Calculated properties

- SnGe2O6 in P4_2/mnm: DD-r²SCANH with spin-orbit coupling excess of the least direct gap over the band gap by DD-r2SCANH 0.00 eV
- Dy2O3 in R-3c: DD-r²SCANH (remark: 4f levels left out) excess of the least direct gap over the band gap by DD-r2SCANH 0.19 eV
- Li2Sr2Mg2SiTe3 in P-3m1: DD-r²SCANH with spin-orbit coupling excess of the least direct gap over the band gap by DD-r2SCANH 0.89 eV
- Zr2ON2 in P-3m1: DD-r²SCANH with spin-orbit coupling excess of the least direct gap over the band gap by DD-r2SCANH 0.63 eV
- Be2GaPN4 in I-4: DD-r²SCANH with spin-orbit coupling excess of the least direct gap over the band gap by DD-r2SCANH 0.04 eV
- Ca6SnO8 in Fm-3m: DD-r²SCANH with spin-orbit coupling excess of the least direct gap over the band gap by DD-r2SCANH 0.04 eV
- SiPSe in Pnna: DD-r²SCANH with spin-orbit coupling excess of the least direct gap over the band gap by DD-r2SCANH 0.23 eV
- BaZrSeS2 in P4/mbm: DD-r²SCANH with spin-orbit coupling excess of the least direct gap over the band gap by DD-r2SCANH 0.06 eV
- InSiAsO6 in P312: DD-r²SCANH with spin-orbit coupling excess of the least direct gap over the band gap by DD-r2SCANH 0.22 eV
- zircon-type TaBO4: DD-r²SCANH with spin-orbit coupling excess of the least direct gap over the band gap by DD-r2SCANH 0.04 eV
- Ca2BN2H in Pnma: DD-r²SCANH excess of the least direct gap over the band gap by DD-r2SCANH 0.54 eV
- TlIn(BO3)2 in R-3: DD-r²SCANH with spin-orbit coupling excess of the least direct gap over the band gap by DD-r2SCANH 0.57 eV